Within HSE06 hybrid DFT, the calcium–fluorine complex (Ca_Hf–F_i) in monoclinic hafnia (total magnetic moment 1 μB for q = -2 and 0 μB for q = -3, metastable configuration at q = -3) (remark: one charge is never the lowest (negative U); such values missed their lab check) is found to have a photoluminescence linewidth at 0 K for recombination of a conduction-band electron with the defect in charge state -2 of 0.67 eV.
Interstitial Ta in alpha-Al2O3 (space group R-3c) (net spin 2 μB at charge -1 and 1 μB at charge -2, in a metastable form at charge -2) was studied in HISS (remark: one charge is never the lowest (negative U); the spin is unsure; such values missed their lab check), where its free-to-bound emission linewidth at 0 K (hole capture in charge state -2) equals 0.67 eV.